formula  symmetry  system  theory  remark  result
low-density a-InGaZnO4 model with ρ = 5.24 g·cm⁻³  -  In atom (with a share of the trapped electrons; neighbours O at 2.12, 2.27 and 2.35 Å; nearest metal Zn at 3.06 Å; 4.08 Å from the defect) at interstitial H (charge -1; as a hydroxyl; nearest metals Ga at 2.4 Å, Zn at 2.8 Å, In at 2.9 Å, Ga at 3.0 Å and Ga at 3.2 Å)  DFT-r2SCAN  not checked against measurements; a learned potential made the glass; it may ionize in a larger cell; metals trap two of the electrons, and in HSE06 such forms are almost never as stable as charge +1; includes a lasting rearrangement of the glass; without the cell's charged background, about 0.2 eV higher per unit of positive charge; with the core hole its sign may differ  In 1s binding energy shift in the initial-state approximation, relative to the In mean in the pristine film -0.22 eV; initial-state In 1s core-level shift (CLS) from the same atom's binding energy in the pristine structure -0.31 eV
Th at the Σ9 (114)[1-10] symmetric tilt grain boundary in fcc Ir  -  one solute atom per 1.25 nm²  DFT-r2SCAN  only its sign was checked against measurements; the parted cell's thin grains changed as it relaxed  effect of solute on work of separation, per solute atom, Rice-Wang (positive = cohesion-enhancing, negative = embrittling), without solute rearrangement to other surface sites -1.32 eV; W_sep(segregated) − W_sep(clean), as-cleaved solute position -0.17 J/m2
rearranged form of bare β-Si3N4(0001)  -  recoil ejection of N from the surface, kick 25° from the outward normal at a random open azimuth to the N atom, which has 2 N-Si bonds to the surface and is outermost, 1.50 nm² cell at 0 K  DFT-r2SCAN  not checked against measurements  energy required to fully detach neutral N without re-optimisation of any atomic positions 7.46 eV
freestanding ZrO2 membrane with (111) faces and 2 cation layers, derived from the polar oIII polymorph (Pca2_1)  -  polarization along c, 1 OH⁻ adsorbed on the positive surface and 1 H⁺ on the negative surface per 46 Å² cell  r2SCAN+rVV10  not checked against measurements  mean cation–O bond length for 2-coordinate O on the negatively polarized surface 2.01 Å; average Bader charge of 2-fold cation-coordinated oxygen at the negatively polarized surface -1.28 e; mean cation–O bond length for 3-coordinate O on the negatively polarized surface 2.16 Å; average Bader charge of 3-fold cation-coordinated oxygen at the negatively polarized surface -1.34 e; mean cation–O bond length for 4-coordinate O on the negatively polarized surface 2.19 Å; average Bader charge of 4-fold cation-coordinated oxygen at the negatively polarized surface -1.33 e
orthorhombic hafnia (HfO2)  Pca21, No. 29  oxygen monovacancy (VO), charge +1, spin 1/2, on the O site with 3 Hf at a mean 2.10 Å, about C1 symmetry, nucleus: O with 4 Hf at 2.12 to 2.29 Å, 2.12 Å from the atom with the most spin  DFT-HSE06  the electron may be partly the host's own  ¹⁷O A-tensor eigenvalue of smallest magnitude -10.1 MHz; ¹⁷O A-tensor eigenvalue of intermediate magnitude -10.2 MHz; oxygen-17 hyperfine interaction tensor eigenvalue farthest from zero -16.0 MHz; core spin-polarisation contribution to A_iso(¹⁷O) 1.35 MHz
cubic gallium(III) arsenide (GaAs)  F-43m, No. 216  (111) extrinsic stacking fault  DFT-r2SCAN  not checked against measurements  fault energy per unit area 50.9 mJ/m²; unrelaxed fault energy 52.8 mJ/m²
single gas-phase pair of neutral P and Os atoms  -  lowest state found, E(AB) − E(A) − E(B)  scalar-relativistic MP2  not checked against measurements  interaction energy at a separation of 0.25 Å 10557.0 eV; interaction energy at a separation of 0.6 Å 879.6 eV; interaction energy at a separation of 0.7 Å 518.9 eV; interaction energy at a separation of 0.8 Å 317.2 eV
polar orthorhombic (Pca21) ZrO2 with Ti on 12.5% of the cation sites  -  (111) epitaxial film, -2% biaxial strain, alloy modeled by one Zr28Ti4O64 SQS  DFT (LDA)  not checked against measurements  average clamped static dielectric constant 26.2; κ along the surface normal of the film (static, fixed strain) 27.8; mean high-frequency relative permittivity 5.79; ε11^S (static, a = long axis) 22.7; clamped static relative permittivity along b 28.1; static dielectric constant along the polar c axis at fixed strain 27.7
the reaction COOH* → CO2* + H* on Ni/Si-terminated NiSi(010) (axes b < a < c)  -  -  harmonic transition-state theory on rev-vdW-DF2  this method missed its lab check on barriers  log₁₀ of the forward rate constant kf (s⁻¹) at 200 °C 8.8; log₁₀ of the forward rate constant kf (s⁻¹) at 300 °C 9.5; log₁₀ of the forward rate constant kf (s⁻¹) at 400 °C 10.0; log10 of the reverse reaction rate per site in s⁻¹ at unit coverages and 300 °C 3.9
RhCl⁺ + CO + 2e⁻ channel in electron ionization of gas-phase RhCl(CO)  -  -  r2SCAN-D4//ωB97X-D3(BJ)  not checked against measurements; a ground state's spin is unsure  thermochemical threshold Eth(0 K) 11.15 eV
EtNH2 adsorbed on hydroxylated anatase TiO2(001), with 4.7 terminal OH per nm²  -  coverage 0.78 per nm², reacted: C2H8N (with H from the surface, unbound)  HSE06-D3//r2SCAN+rVV10  not checked against measurements; the real surface's reconstruction is left out; other products may be lower  adsorption energy of the reacted state relative to the gas-phase molecule (negative if exothermic) -1.28 eV
the reaction Al(iPr-amd)(CH3)* → Al(iPr-amd)* + CH3* on Cu(111)  -  iPr-amd: N,N'-diisopropylacetamidinate  rev-vdW-DF2  this method puts whole depositions too far uphill  surface reaction energy ΔE, each adsorbate in its own cell 0.44 eV
α-cristobalite SiO2(101) with 4.9 single silanols per nm²  -  Hf atom (in C6H17HfN2O; bonded to O and 2 N, and to 2 O of the surface) of the adsorbed product of the step O-Hf(NEtMe)3* + H2O → O-Hf(NEtMe)2(OH)* + HNEtMe (earlier: Hf(NEtMe)4 binds at O-H and loses NEtMe as HNEtMe), coverage 0.61 per nm²  PBEsol ΔSCF on r2SCAN+rVV10 geometries  its lab check passed, but had no case like this; its calibration, in a metal, may not carry over; the product may have lower forms; less sure for a transition metal in a compound  Hf 4f7/2 XPS peak position on a binding-energy scale zeroed at the adsorbate-free surface's vacuum level and calibrated with one measured line 20.83 eV
fluorinated wurtzite ZnO(10-10), with 11.9 F per nm²  -  reaction Zn* + 2 F* + Zn(C2H5)2(g) → Zn vacancy + 2 ZnF(C2H5)(g) at a top Zn atom (originally bonded to 4 F and 1 O), 1.34 nm² cell  HSE06-D3(BJ)//r2SCAN+rVV10  r2SCAN+rVV10 missed its lab check on which materials etch; the surface is metastable, as it has a lower form  total reaction energy per atom removed 2.03 eV
P2 surface species on an Al3Ti(110) slab with aluminum termination  -  -  rev-vdW-DF2  -  shortest P–Al bond length between adsorbate and surface 2.47 Å; shortest P–Ti bond length between adsorbate and surface 2.62 Å; intramolecular P–P bond length of the adsorbed species 2.22 Å
C  Fd-3m  Ge on C's site, neutral, 1e20 defects/cm³  PBEsol (partly with r2SCAN force constants) + T-matrix and Boltzmann transport  the same calculation in r2SCAN missed its lab check  κL reduction at 300 K 75 %; increase in thermal resistivity at 300 K 1.3 m K/kW